Rb2ZnCl2Br2 (I4/mmm) by DFT-PBEsol → CBM effective mass 0.46 m_0